{"compound": "Ca10Bi4O3", "space_group": "I4/mmm, tetragonal", "system": "Cl atom occupying an O lattice site (6-fold site), sublattice concentration 1/6", "method": "GGA-PBEsol", "remark": "doubtful", "substitution energy E_sub [eV]": 3.7}
{"compound": "ZrInTe", "space_group": "P4/nmm, tetragonal", "system": "I atom occupying a Te lattice site, sublattice concentration 1/8", "method": "DFT-LDA", "remark": "doubtful: it includes the strain energy of another functional's geometry", "substitution energy E_sub [eV]": -0.3}
{"compound": "Ga8N3P3Sb2", "space_group": "Pm, monoclinic", "system": "neutral interstitial N, 32-atom simulation cell", "method": "v2-sregTM", "density of states within about 0.4 eV of the Fermi energy [states/eV per atom]": 0.133}
{"compound": "Ta2WVS8", "space_group": "P3m1, trigonal", "method": "PBEsol+DMFT", "maximum long-time d-shell magnetic moment in the paramagnetic phase [Bohr magnetons]": 0.554, "largest unscreened (instantaneous) d-shell local moment [Bohr magnetons]": 1.830}
{"compound": "ZrS3", "space_group": "P21/m, monoclinic", "method": "HISS", "theoretical bandgap energy [eV]": 2.4, "expt.": "optical gap 2.17 eV (monoclinic, single crystal, optical transmission)"}
{"compound": "TiAl2", "space_group": "Pmmn, orthorhombic", "system": "(100) surface, 6.2-Å-thick slab", "method": "TM", "density of states within about 0.2 eV of the Fermi energy [states/eV per atom]": 0.815}
{"compound": "MgVO3", "space_group": "Cmcm, orthorhombic", "system": "Sb atom occupying a Mg lattice site, 25% Sb-doped", "method": "r²SCAN", "avg. dopant–NN distance (5 neighbors) [angstrom]": 2.327, "ΔV_atom/V_atom [%]": -0.845}
{"compound": "AlSeAt", "space_group": "C2/m", "method": "r²SCAN+rVV10", "theoretical largest gap near E_F [eV]": 1.540, "theoretical HOMO-LUMO gap [eV]": 1.540}
{"compound": "Rb2KAs", "space_group": "P63/mmc", "system": "Si substituting for As, 1 in 8", "method": "HSE", "remark": "doubtful: it includes the strain energy of another functional's geometry", "substitution energy E_sub [eV]": 3.1}
{"compound": "BaCaCdSb2", "space_group": "Cmc21, orthorhombic", "method": "r²SCAN", "hole effective mass (harmonic mean over directions) [mₑ]": 0.246}
{"compound": "Y2Sc2Ge2N", "space_group": "I4/mmm, tetragonal", "system": "(100) surface, 6.4-Å-thick slab", "method": "HSE", "remark": "doubtful: it includes the strain energy of another functional's geometry", "surface energy per unit area [J/m²]": 1.6}
{"compound": "Mg4RhNi", "space_group": "I422, tetragonal", "system": "(100) surface, 12.4-Å-thick slab", "method": "GGA-PBEsol", "remark": "doubtful", "density of states within about 0.2 eV of the Fermi energy [states/eV per atom]": 0.436}
{"compound": "TiRuPtAl", "space_group": "P4mm, tetragonal", "system": "Sc atom occupying a Ti lattice site, sublattice concentration 1/8", "method": "GGA-PBEsol", "substitution energy E_sub [eV]": -0.4}
{"compound": "LaSnBi2", "space_group": "P4/mmm, tetragonal", "system": "neutral Bi-on-Sn antisite, 32-atom simulation cell", "method": "GGA-PBEsol", "density of states within about 0.4 eV of the Fermi energy [states/eV per atom]": 0.615}
{"compound": "SrNi4SbAs2", "space_group": "P4/mmm", "system": "neutral Ni-on-As antisite, 32-atom cell, from the pure elements", "method": "GGA-PBEsol", "energy of formation [eV]": 1.7}
{"compound": "NiO2F", "space_group": "C2221", "system": "(110) surface, 7.9 Å film", "method": "PBEsol+DMFT", "theoretical bandgap energy [eV]": 0.6}
{"compound": "ScAlN2", "space_group": "P4/nmm, tetragonal", "system": "(100) surface, 12.3-Å-thick slab", "method": "HSE", "theoretical E_g^dir [eV]": 1.771}
{"compound": "RbAgInCl6", "space_group": "C2, monoclinic", "system": "(100) surface, 3.5-Å-thick slab", "method": "r²SCAN", "E_vac − E_F [eV]": 6.4}
{"compound": "TiVO4", "space_group": "Pmma, orthorhombic", "system": "(100) surface, 7.6-Å-thick slab", "method": "GGA-PBEsol", "surface energy per unit area [J/m²]": 0.6}
{"compound": "TlAsF6", "space_group": "R-3, rhombohedral", "system": "(11-20) surface, 11.3-Å-thick slab", "method": "mTASK", "VBM depth below vacuum [eV]": 9.7}
{"compound": "InGa2PSb2", "space_group": "Cm, monoclinic", "system": "(010) surface, 6.4-Å-thick slab", "method": "HSE", "theoretical bandgap energy [eV]": 0.8}
{"compound": "Ba3IrO6", "system": "(010) film, about 12 Å thick (on the ordered crystal's own axes)", "method": "GGA-PBEsol", "remark": "not the ground state", "E_vac − E_F [eV]": 3.6}
{"compound": "Zr2Ge", "space_group": "P31m", "method": "r²SCAN", "density of states within about 0.4 eV of the Fermi energy [states/eV per atom]": 0.673}
{"compound": "Mg8Si3GeO16", "space_group": "Pm", "method": "r²SCAN", "average volume per atom [A^3/atom]": 10}
{"compound": "monoclinic InVO4", "space_group": "C2/m", "system": "Tl substituting for In (site 1 of 2), 1 in 4", "method": "DFT-LDA", "remark": "doubtful: it includes the strain energy of another functional's geometry", "substitution energy E_sub [eV]": 2.7}
{"compound": "Nb2Ru3Al", "space_group": "P4/mmm", "system": "(110) surface, 6.6 Å film", "method": "HSE", "theoretical bandgap energy [eV]": 0.0}
{"compound": "BaMgGa3", "space_group": "I-4m2, tetragonal", "method": "r²SCAN", "density of states within about 0.2 eV of the Fermi energy [states/eV per atom]": 0.342, "Hill-averaged shear modulus G_H [GPa]": 33.88, "VRH Young's modulus [GPa]": 82.04, "stiffness matrix element C11 [GPa]": 79.66, "stiffness matrix element C12 [GPa]": 33.27, "stiffness matrix element C13 [GPa]": 30.27}
{"compound": "Y3CuGeS7", "space_group": "P63, hexagonal", "method": "HSE", "lattice constant a [angstrom]": 9.842, "c-axis lattice parameter [angstrom]": 5.812, "expt.": "a = 9.835, c = 5.765 Å (hexagonal)"}
{"compound": "Mg2VBr6", "space_group": "C2/m, monoclinic", "system": "two-dimensional crystal, 1L", "method": "TASK", "largest local spin magnetic moment μ_spin [Bohr magnetons]": 2.787}
{"compound": "VMoO5", "space_group": "Cm, monoclinic", "system": "N atom occupying an O lattice site (next to 1 Mo), sublattice concentration 1/20", "method": "PBEsol+DMFT", "maximum long-time d-shell magnetic moment in the paramagnetic phase [Bohr magnetons]": 0.572, "largest unscreened (instantaneous) d-shell local moment [Bohr magnetons]": 1.578}
{"compound": "TaVMn2Ir2Al2", "space_group": "P-4m2, tetragonal", "method": "optB88-vdW", "density of states within about 0.4 eV of the Fermi energy [states/eV per atom]": 0.302}
{"compound": "Ta4Mo5", "space_group": "I4/mmm, tetragonal", "method": "DFT-LDA", "density of states within about 0.4 eV of the Fermi energy [states/eV per atom]": 0.683}